DFT results

LDA predicts that 1L HfSe₂ on 1L GaSe in parallel orientation with AbbA BcA registry (stacking notation starts at the bottom, capitals mark anions, common in-plane lattice imposed on the layers) (remark: not checked against measurements) has an interlayer spacing between the facing atomic planes of 2.988 Å, an electrostatic potential step (vacuum above minus below) of -93.5 mV, an interlayer shear mode of rigid layers of 14.9 cm-1 and an interlayer breathing mode of rigid layers of 28.9 cm-1. ωB97M(2) with measured sublimation enthalpies predicts that the reaction WF6(g) + 3/2 SiH3CH3(g) → W(s) + 3/2 SiF4(g) + 9/4 H2(g) + 3/2 CH3(g) (remark: the same calculation in ωB97M-V missed its lab check) has a reaction enthalpy at 298 K of -2.57 eV. r2SCAN+rVV10 with HSE06 band edges predicts that Zn on Mo's site in 3R-MoS2 in R3m has a highest stable charge of 0.00 e and a lowest stable charge of -2 e. r2SCAN gives S trapped at a vacancy of Si in NiSi in Pnma (remark: not checked against measurements) a log10 of the vacancies per host atom needed to trap half of the S (100 °C) of -56.5, a log10 of the vacancies per host atom needed to trap half of the S (400 °C) of -31.5 and a log10 of the vacancies per host atom needed to trap half of the S (800 °C) of -19.9. optB88-vdW//rev-vdW-DF2 gives the surface reaction H₂_ads → 2 H_ads at the Co/Si-terminated (100) surface of CoSi (remark: the same calculation in rev-vdW-DF2 missed its lab check) an activation barrier from the adsorbed reactant of 0.46 eV and an energy of the transition state relative to the gas-phase reactant of -0.12 eV. RPBE-D3//r2SCAN+rVV10 predicts that trifluoroacetylacetone (enol) adsorbed on β-Si3N4(0001) with 6.0 NH2 and 6.0 NH per nm² (molecular adsorption, coverage 0.67 nm⁻²) (remark: not checked against measurements; at best metastable, as a reacted form is lower in r2SCAN+rVV10) has an adsorption energy (negative if bound) of -0.53 eV. PBE0-D3(BJ)//ωB97X-D3(BJ) predicts that gaseous Fe(C2Me2)(CO)3 (name: (2-butyne)tricarbonyliron) (remark: not checked against measurements; the double hybrid and the other functionals disagree) has a vertical ionization energy of 8.05 eV, a vertical electron affinity of 1.23 eV, an adiabatic electron affinity of 1.57 eV and an anion vertical detachment energy of 1.89 eV. RPBE predicts that Al at the coincidence interface of Ru(0001) with Ta-terminated WC-type TaN(0001) (one solute atom per 1.01 nm², matched at 16:13 surface cells, rotated by 13.9°, TaN strained by 2.2% and 2.2%) (remark: the same calculation in r2SCAN missed its lab check; an idealized interface, with no sites tried inside the TaN; the conductor would break within itself first) has a Rice-Wang change in the work of separation per solute atom (negative if embrittling) (solute on the Ru fracture surface) of -0.66 eV. ωB97M-V//ωB97X-D3(BJ) gives the reaction MoO₂F₂(g) + SiH₄(g) → MoO₂(SiH₃)F(g) + HF(g) (remark: not checked against measurements; a species has a lower, rearranged form) a reaction enthalpy at 298 K of 110.4 kJ/mol, a Gibbs energy of reaction at 100 °C and 1 bar of 104.2 kJ/mol, a Gibbs energy of reaction at 200 °C and 1 bar of 102.4 kJ/mol, a Gibbs energy of reaction at 300 °C and 1 bar of 100.5 kJ/mol and a Gibbs energy of reaction at 400 °C and 1 bar of 98.4 kJ/mol. r2SCAN gives an O atom (bonded to 3 In; 2.78 Å from the defect) at an O vacancy (charge 0; the missing O was bonded to 3 In and 1 Zn; nearest metals Zn at 1.7 Å, In at 2.1 Å, In at 2.1 Å, In at 2.6 Å and In at 3.5 Å) in amorphous oxide with a metal composition of In:Ga:Zn = 2:1:1 (remark: not checked against measurements; a learned potential made the glass; with the core hole its sign may differ) an initial-state O 1s binding-energy shift (relative to its element's mean in the defect-free film) of -0.50 eV and an initial-state O 1s binding-energy shift (relative to the same atom without the defect) of 0.08 eV. a collision-limit estimate on PBE0-D3(BJ) predicts that the gas-phase reaction BiBr3 → BiBr2 + Br (remark: not checked against measurements) has a log10 of an upper bound on the high-pressure rate constant in s⁻¹ (200 °C) of -10.4, a log10 of an upper bound on the high-pressure rate constant in s⁻¹ (300 °C) of -5.6 and a log10 of an upper bound on the high-pressure rate constant in s⁻¹ (400 °C) of -2.2. HSE06 on r2SCAN geometries predicts that a Ga atom (neighbours O at 1.82, 1.85, 1.88 and 1.88 Å; nearest metal Ga at 2.90 Å; 3.18 Å from the defect) at an O vacancy holding one H (charge 0; as H on metal; the missing O was bonded to 3 Ga; nearest metals Ga at 1.8 Å, Ga at 1.8 Å, Ga at 2.5 Å, Ga at 3.1 Å and Ga at 3.4 Å) in amorphous-phase Ga₂O₃ (remark: not checked against measurements; a learned potential made the glass; this method's Ga and In couplings were 30 to 70% too small in two measured radicals; the isotropic part lacks core polarization; this form is never the stable one in HSE06) has an isotropic ⁶⁹Ga hyperfine coupling of 84.0 MHz, a principal ⁶⁹Ga hyperfine value (smallest in size) of 80.0 MHz, a principal ⁶⁹Ga hyperfine value (middle in size) of 81.0 MHz and a principal ⁶⁹Ga hyperfine value (largest in size) of 92.0 MHz. PBEsol gives S substituting for Sc at the Σ3 (112)[1-10] symmetric tilt grain boundary in L12 Al3Sc (0.61 solute atoms/nm²) (remark: not checked against measurements) a segregation energy from the same sort of site in bulk Al3Sc (negative if bound) (most stable site) of -1.87 eV. r2SCAN gives substitutional Ti on the Al sublattice at the (211) twin boundary in θ-CuAl₂ (solute on the Al site 1.5 Å away from the interface plane, boundary area of 0.74 nm² per solute atom) (remark: not checked against measurements) a segregation energy from a substitutional site in bulk CuAl2 (negative if bound) of -0.29 eV. r2SCAN+rVV10 predicts that HfCl4 adsorbed on a full inhibitor layer of bis(dimethylamino)dimethylsilane (bound by SiMe2(NMe2)2 + H* → SiC4H12N* + C2H7N; 1.7 per nm²) on amorphous HfO2 with 6.7 OH per nm² (1.19 nm² cell) (remark: not checked against measurements; includes a rearrangement of the surface; one patch of a glass that a learned potential made) has a molecular adsorption energy (negative if bound) of -2.20 eV. r2SCAN+rVV10 gives As_Se in cristobalite-like germanium diselenide in I4̄2d, #122 a distance from the As atom to its nearest neighbour, Ge (charge +1) of 2.51 Å, a displacement of the As atom from the lattice site (charge +1) of 0.77 Å, a distance from the As atom to its nearest neighbour, Ge (charge 0) of 2.44 Å, a displacement of the As atom from the lattice site (charge 0) of 0.23 Å, a distance from the As atom to its nearest neighbour, Ge (charge -1) of 2.35 Å and a displacement of the As atom from the lattice site (charge -1) of 0.17 Å.